Computed values

KNaSrCaI6 (R3, rhombohedral), uniaxial [11-20] strain of -1% by PBEsol → lattice constant a 8.242 Å, unit-cell parameter c 21.71 Å, density ρ 3.736 g/cm3, average nearest-neighbor distance 3.161 Å, shortest K–neighbor distance in the first coordination shell 3.380 Å, first-shell K bond distance (max.) 3.571 Å
HfZr2Rh3 (Immm, orthorhombic), -1.5% biaxial strain in (001), no Poisson relaxation by OFR2 → DOS within ~0.2 eV of EF 0.404 states/eV per atom, strain energy 11.54 meV/atom, mean biaxial stress (tension positive) -6.915 GPa
CoRuAs2 (P21/m, monoclinic) by PBEsol+DMFT → computed band-gap energy 0.0 eV
MoS2 (P-6m2, hexagonal), -1.5% (0001) biaxial strain by non-SCC DFTB+LJ (tight binding) → computed band-gap energy 2.4 eV
MgZn4Se2Te3 (R3m, rhombohedral) by SevenNet-0 (machine-learned potential) → V/N 28 Å³ per atom
In2BiTe (P4/mmm, tetragonal) by PET-OMat-S (machine-learned potential) → lowest zone-centre optic mode frequency (negative when imaginary) -33.87 1/cm
C2H6Br5SeTa (Cmc21, orthorhombic) by r²SCAN+D3(BJ) → V/N 20 Å³ per atom
CsK2RhO2 (I4/mmm, tetragonal), +1% (001) biaxial strain by HSE06 → computed band-gap energy 2.7 eV
CoPt3Al2 (P4mm), on the lattice of CoNi3Al2 by PBEsol → DOS within ~0.2 eV of EF 0.673 states/eV per atom
davemaoite (CaSiO3) (Pm-3m, cubic), -0.75% (001) biaxial strain by HSE06 → effective mass of electrons 0.38 m_0
Pb2Ge3C (Cm, monoclinic), at 2 GPa by LDA → DOS within ~0.2 eV of EF 0.130 states/eV per atom
Fe2C (I4/mcm, tetragonal) by r²SCAN (remark: doubtful) → V/N 9 Å³ per atom
MgPd2Zn (Pm-3m, cubic) by HSE06 (remark: doubtful: it includes the strain energy of another functional's geometry) → heat of formation -0.8 eV per atom
Co4Ga (I4/m, tetragonal) by PBEsol → lattice constant a 5.546 Å, unit-cell parameter c 3.518 Å, density ρ 9.375 g/cm3, average nearest-neighbor distance 2.433 Å, shortest Ga–neighbor distance in the first coordination shell 2.493 Å, first-shell Ga bond distance (max.) 2.494 Å
Nb3Ru5Ni4 (Pmmm, orthorhombic), -3% (100) biaxial strain by r²SCAN+rVV10+SOC → V/N 13 Å³ per atom
Pb5Sn2S7 (Immm, orthorhombic), same cell size and shape as Pb5Sn2Se7 by r²SCAN → average nearest-neighbor distance 3.020 Å, avg. NN distance at the S site (6 neighbors) 3.069 Å